Calculated properties

According to evGW0@r²SCAN, RbNaAg2Se2 (space group C2/m) has a calculated bandgap energy of 3.63 eV. At the DFT (PBEsol) level, rhombohedral Al5As5B2P2 (space group R3m) (+1% (0001) biaxial strain) shows a calculated minimum direct band gap of 0.290 eV. According to r²SCAN+D3(BJ), C16H4Cl4As4 (space group P-1) (at 1.5 GPa) (remark: doubtful: it relaxed to a cell whose proportions differ from the given one's by over 8%) has an atomic volume of 13.9 Å3/atom. According to rev-vdW-DF2, TaPtTe4 (space group P2/m) has a calculated bandgap energy of 0.00 eV. According to HSE06 hybrid DFT, cubic lead iron niobium oxide (Pb2FeNbO6) (space group Fm-3m) (uniaxial strain ∥ [110]: +1.6%) (remark: not the ground state) has a total magnetic moment per atom of 0.50 μB/atom. At the r2SCAN meta-GGA level, hexagonal intermetallic TiVIr6 (space group P-6m2) (at a pressure of 10 GPa) shows an electronic density of states near the Fermi level (within about 0.2 eV) of 0.505 states/eV per atom. According to DFT-LDA, tetragonal scandium cobalt germanide (Sc5Co4Ge) (space group P4/mmm) (remark: doubtful) has a compression modulus of 132 GPa. At the MS-B86bl level, TaCo5 (space group P-62m) shows an electronic density of states near the Fermi level (within about 0.2 eV) of 1.043 states/eV per atom, a spin polarization near EF of -42.19 % and a largest atomic spin magnetic moment of 1.270 μB.